Calculated properties

Within PET-OMat-S (machine-learned potential), a freestanding sheet of Se2 W1 (biaxial strain ε_∥ = +2%) is found to have a lowest ω_opt(Γ) (< 0 if imaginary) of 165.1 cm^-1.